Q: What does rSCAN give for Sn2PtSe6 in #12 (remark: doubtful: it includes the strain energy of another functional's geometry)?
A: The formation energy from the elements is -0.5 eV atom⁻¹.